Task: estimate the r2SCAN result for the thallium manganese tin fluoride Tl4MnSnF12 in R-3m ((0001) biaxial strain, ε = -1%).
Answer: net magnetization 0.17 Bohr magnetons per atom

Q: What does HISS give for intermetallic NbCo6Cu5 in Cmmm (in the NbCo6Al5 lattice)?
A: The net magnetization is 0.89 Bohr magnetons per atom.